HfZrO4 in P21, Ca on Hf's site, an ordered alloy | DFT-r2SCAN | Bader charge on Ca for defect charge state q = 0 1.56 e | Bader charge on Ca for defect charge state q = -2 1.58 e